Simulation summary

- chain-C6(ad) → CCCC(ad) + C2(ad) on ruthenium (0001), chain-C6: a chain of bare carbon atoms: RPBE//rev-vdW-DF2 transition-state energy relative to the adsorbed reactant 1.33 eV